- CdSr2PAs in Cmc21, #36: r²SCAN hole mass (harmonic mean over directions) 0.353 m_e